DFT results

With DFT-r2SCAN, we obtain for In2Ga2As3Sb [#156] a volume of 27 Å³ per atom.
With GFN1-xTB (tight binding), we obtain for TaW3S7Se [#156] a volume of 17 Å³ per atom.